Calculated properties

Task: estimate the r2SCAN result for Na3(CN2)(N3) (Cm).
Answer: magnetic moment 0.00 μB per atom

Task: estimate the G0W0@r²SCAN (with r²SCAN's spin-orbit coupling added) result for TlYO3 (Ibca).
Answer: calculated least direct gap by G0W0 with spin-orbit coupling 2.20 eV and calculated excess of the least direct gap over the band gap by G0W0 with spin-orbit coupling 0.00 eV

Task: estimate the r2SCAN result for Sc2Mg12N3 (P3m1).
Answer: volume 18.7 Å³ per atom

Task: estimate the r2SCAN result for Nb6C5H (C2/m).
Answer: volume 11.2 Å³ per atom

Q: What does r2SCAN give for ScNb2B6 (P6/mmm)?
A: The magnetic moment is 0.00 μB per atom.

Q: What does r²SCAN+U give for γ-WO3(0 0 1) surface?
A: The surface energy is 1.96 J/m².

Q: What does r2SCAN give for Ca2Ti3O8 (C2/m)?
A: The magnetic moment is 0.00 μB per atom.

Q: What does r2SCAN give for DyMnNi4 (F-43m)?
A: The shear modulus is 62 GPa and the Young's modulus is 163 GPa.